Q: What does PBEsol+D3(BJ)-ATM give for orthorhombic Na₂SnS₂Te (Imm2, no. 44)?
A: The calculated VBM–CBM gap is 1.6 eV.

Task: estimate the vdW-DF2 result for tetragonal V₂Ir₃Zn (P4/mmm, no. 123) (under an applied pressure of 4.5 GPa).
Answer: calculated VBM–CBM gap 0.0 eV

Q: What does WC give for monoclinic Cu₄Ag₂Al₉ (C2, no. 5)?
A: The calculated VBM–CBM gap is 0.0 eV.

Task: estimate the DD-PBE0 result for Si3CO8 (C2).
Answer: calculated VBM–CBM gap 10.8 eV

Q: What does DFT (r2SCAN) give for HfTiCo2B6 (C2/m)?
A: The calculated VBM–CBM gap is 0.0 eV.

Q: What does PBEsol+DMFT give for tetragonal HfCo₂Ga (P4₂/mmc, no. 131)?
A: The calculated VBM–CBM gap is 0.0 eV.

Q: What does hybrid DFT (HSE06) give for monoclinic ordered Sr₀.₅Ca₀.₅N₂ (C2, no. 5) (under an applied pressure of 2 GPa)?
A: The calculated VBM–CBM gap is 0.0 eV.

Q: What does rev-vdW-DF2 give for rhombohedral Bi₃InS₆ (R3m, no. 160) (under an applied pressure of 1 GPa)?
A: The calculated VBM–CBM gap is 0.6 eV.

Task: estimate the SG4 result for monoclinic K₂CeCu₂S₄ (C2/m, no. 12).
Answer: calculated VBM–CBM gap 0.3 eV

Q: What does DFT (r2SCAN) give for orthorhombic Cu₂CoGaSe₄ (Fmm2, no. 42) (++− spin pattern)?
A: The calculated VBM–CBM gap is 0.0 eV.

Q: What does hybrid DFT (HSE06) give for trigonal Ca₃Al₃Sn₂VO₁₄ (P321, no. 150)?
A: The calculated VBM–CBM gap is 3.3 eV.

Task: estimate the HSE06+D3(BJ) result for monoclinic PS (C2/c, no. 15) (under an applied pressure of 3 GPa).
Answer: calculated VBM–CBM gap 2.5 eV